amorphous InGaZnO4 generated with a cooling rate of 3 K/ps, O atom (neighbours Ga at 1.87 Å (which has 5 O), Zn at 1.95 Å (4 O), In at 2.18 Å (6 O); 3.51 Å from the defect) at an O vacancy holding one H (charge -1; as H on metal; the missing O was bonded to 1 In, 1 Ga and 1 Zn; nearest metals In at 1.7 Å, Ga at 1.8 Å, Zn at 2.1 Å, Zn at 2.8 Å and Ga at 3.1 Å) | r2SCAN (remark: not checked against measurements; a learned potential made the glass; metals trap two of the electrons, and in HSE06 such forms are almost never as stable as charge +1; without the cell's charged background, about 0.2 eV higher per unit of positive charge; with the core hole its sign may differ) | O 1s binding energy shift in the initial-state approximation, relative to the O mean in the pristine film -0.17 eV | O 1s binding energy shift without final-state effects, relative to the same atom in the absence of the defect -0.55 eV
a-GaZnO (Ga:Zn = 2:1), Zn atom (bonded to 4 O at 1.92 to 2.09 Å), defect-free quenched configuration #1 | r²SCAN with semicore states (remark: such values missed their lab check; a learned potential made the glass) | QCC C_Q for Zn-67 25.6 MHz
Al2Cu (#140), point defect Ni_Cu | PBEsol + defect scattering theory (remark: not checked against measurements) | Δρ0,avg/c in the dilute limit 0.602 μΩ cm per at.%
EtCOOH adsorbed on dried amorphous SiO2, with strained, exposed Si and 1.4 free OH per nm², associative (non-dissociative) adsorption at 0.69 nm⁻² | ωB97M-V//r²SCAN+rVV10 (remark: the same calculation in r2SCAN+rVV10 missed its lab check; one small patch, and a learned potential made the glass; the surface is metastable, as it has a lower form; at best metastable, as a reacted form is lower in r2SCAN+rVV10) | adsorption energy, negative when adsorption is favourable -1.55 eV
gaseous SeF4, name: selenium tetrafluoride | ωB97X-D3(BJ) | Hirshfeld charge on Se 0.69 e | lowest Hirshfeld partial charge on any F atom -0.23 e | most positive fluorine Hirshfeld atomic charge -0.12 e
elementary step Al(CH3)3Cl* → Al(CH3)3* + Cl* at the Al/Ir-terminated (110) surface of IrAl | RPBE//rev-vdW-DF2 (remark: this method puts whole depositions too far uphill; a bond is so stretched that an adsorbate may be little more than its pieces) | reaction energy with each species adsorbed separately -0.57 eV
one Fe atom on free-standing monolayer 1T-SnS2 with two S vacancies, one in each face and as close as they can be | RPBE on r²SCAN+rVV10 geometries (remark: not checked against measurements; assumes that the spin changes freely) | cross-layer diffusion barrier starting at the landing site 1.52 eV
substitutional defect Pd_Se in an unsupported 2H-WSe2 sheet one monolayer thick | r²SCAN+rVV10 (remark: such values missed their lab check) | acceptor level (0/-1) above Ev 1.79 eV | acceptor level (0/-1) below Ec -0.09 eV | ε(0/-1) vs. vacuum -3.56 eV
α-Al2O3, point defect Cu_Al, charge +1, spin 1/2, about C1 symmetry, nucleus: O with 3 Al at 1.85 to 1.97 Å and 1 Cu at 1.94 Å, 1.94 Å from the atom with the most spin | HSE06 | a_iso(¹⁷O) -44.2 MHz | A_dip(¹⁷O) (A∥ = A_iso + 2A_dip) -27.3 MHz | e²qQ/h for ¹⁷O -5.29 MHz | quadrupolar asymmetry parameter ηQ 0.60 | spin density integrated over the atom's Voronoi cell 0.155 electrons | s-orbital spin population in the atom's PAW sphere 0.006 electrons
adsorbed CH2 on the hydroxylated (-111) surface of monoclinic HfO2, with 2.3 terminal and 2.3 bridging OH groups per nm², associative (non-dissociative) adsorption at 0.76 nm⁻² | r²SCAN+rVV10 (remark: at best metastable, as a reacted form is lower in r2SCAN+rVV10; a bond of the surface opens) | shortest C-Hf bond length between adsorbate and surface 2.26 Å | shortest C-O bond length between adsorbate and surface 1.48 Å | largest C-H bond length change, adsorbed minus free molecule 0.018 Å
gaseous GeH(NH2)2, name: diamidohydridogermanium | ωB97M-V//ωB97X-D3(BJ) | Ge 4p character of the excess-electron orbital in the relaxed anion 57 % | Ge 4s character of the excess-electron orbital in the relaxed anion 22 % | H 1s character of the excess-electron orbital in the relaxed anion 11 % | N 2p character of the excess-electron orbital in the relaxed anion 8 % | RMS orbital radius of the additional electron in the relaxed negative ion 1.8 Å
bilayer of H-WSTe (Te-W-S from the bottom) on MoSe2 in AbA BcB stacking, site letters run upward, cations lowercase and anions uppercase, layers constrained to equal in-plane lattice constants | HSE06-D3(BJ) on r²SCAN+rVV10 geometries (remark: not checked against measurements) | electrostatic potential offset between vacuum plateaus (top minus bottom) -1430.8 mV
single gas-phase pair of neutral Ar and La atoms, lowest-energy state found, separate α and β spatial orbitals | scalar-relativistic r²SCAN (remark: spin-contaminated, so the true ground state's may differ) | excess of α over β electrons at an interatomic distance of 0.3 Å 1 | excess of α over β electrons at an interatomic distance of 0.35 Å 1 | excess of α over β electrons at an interatomic distance of 2.2 Å 1 | excess of α over β electrons at an interatomic distance of 2.4 Å 1 | excess of α over β electrons at an interatomic distance of 2.6 Å 1 | excess of α over β electrons at an interatomic distance of 2.8 Å 1
Co (#194), cleavage fracture on a (0001) plane decorated with Ge_Co substitutional defects, Ge coverage 4.78 atoms nm⁻² or 1 per 4 primitive 1×1 cells, no net cell charge, cleavage through a 1.98 Å interlayer gap, Ge on the relaxed free surface after separation | PBEsol | work function (of the face with Ge) 4.82 eV
H:InP(001)-2×2, reaction Zn(C2H5)2(g) + H* → ZnC2H5* + C2H6(g) (exchange with a surface group; the molecule's C atom bonds to the surface group's H atom, and the rest of the molecule stays on the surface) at a surface P atom, one H atom per surface dimer, 1.39 nm² supercell | HSE06-D3(BJ)//r²SCAN+rVV10 (remark: not checked against measurements) | E_ads of the unreacted molecule (negative = bound) -0.89 eV | reaction energy after desorption of the gaseous product, relative to the separated reactants -1.46 eV | reaction energy ΔE, separated reactants → adsorbed products (before desorption) -1.78 eV | desorption energy of the gaseous product 0.33 eV
epitaxial Al strained to the in-plane lattice of Ag(100) | rev-vdW-DF2 (remark: the same calculation in r2SCAN+rVV10 missed its lab check on wetting) | layer 1 addition energy per atom, relative to the equilibrium bulk metal (negative: wets) 0.05 eV | ΔEf (ML 2) per atom vs. unstrained bulk metal -0.15 eV | ΔEf (ML 3) per atom vs. unstrained bulk metal 0.06 eV | Δγ for the first monolayer, bulk-metal reference 0.09 J/m² | binding energy per atom of the first monolayer relative to free atoms (positive = bound) 3.30 eV | E_buried − E_overlayer per film atom, for the first monolayer under the top substrate layer -0.27 eV